Simulation summary

At the MVS level, bromoform (CHBr3) in P63 (remark: doubtful) shows a hole mass (harmonic mean over directions) of 4.361 m_e.
At the r²SCAN level, trigonal In₃Ni₂ in #164 (+1.2% [0001] uniaxial strain) shows a mean transverse strain of -0.295 %.
At the GGA-PBEsol level, tetragonal Cu₂BeSiTe₄ in #121 (remark: doubtful: the gap is so narrow that the bands may be crossed or inverted) shows a computed smallest direct gap of 0.242 eV.
At the r²SCAN level, tetragonal TaZr₅Si₄ in #83 (biaxially strained by +2.4% in the (001) plane) shows a strain normal to the (001) plane of -2.277 %.
As measured, unstrained HfSiO4 (amorphous) has a band gap of 6.0 eV. According to HSE, zircon-type HfSiO₄ (-0.5% [001] uniaxial strain) has a computed band gap of 7.25 eV.
In experiments on unstrained AlCuS2 (chalcopyrite, I-42d), the band gap is 3.49 eV (direct). According to mTASK, chalcopyrite AlCuS₂ (+2% biaxial strain in (110), no Poisson relaxation) has a computed band gap of 3.01 eV.
According to r2SCAN+SOC, hexagonal Sn₂Cr in #180 (biaxially strained by -1.5% in the (0001) plane) has a net magnetic moment of 1.01 μB per atom.
At the GGA-PBEsol level, trigonal GaAlCu₃NiHf₂ in #156 (biaxially strained by +2.25% in the (0001) plane) shows a density of states within about 0.4 eV of the Fermi level of 0.428 states/eV per atom, an energy relative to the unstrained cell of 13.58 meV/atom and a mean in-plane stress, positive in tension of 6.509 GPa.